Simulation summary

We ran MACE-MPA-0 (machine-learned potential) on Pt2Si2SO5 [Cm] (remark: doubtful: it includes the strain energy of another functional's geometry) and found that its mixing enthalpy with respect to C2/m PtSiS3 and C2/m PtSiO3 is 128.1 meV atom⁻¹. When O3 Pt2 S3 Si2 [Cm] is calculated with r2SCAN+rVV10 (remark: doubtful: the cell and its end members may not have kept one structure), the mixing enthalpy with respect to C2/m PtSiS3 and C2/m PtSiO3 is 7.208 meV atom⁻¹.